Calculated properties

Mn-Tl-Sn compound MnTlSn (I4mm) / r2SCAN+SOC / net magnetization: 1.31 Bohr magnetons per atom
titanium tantalum niobium germanide Ti2TaNbGe2 (P-4m2) / GGA-PBEsol (remark: doubtful: the cell is unstable against strain in DFT) / second-order elastic constant C11: 175.8 GPa / second-order elastic constant C12: 203.2 GPa / second-order elastic constant C13: 84.07 GPa / second-order elastic constant C33: 331.8 GPa / second-order elastic constant C44: 62.96 GPa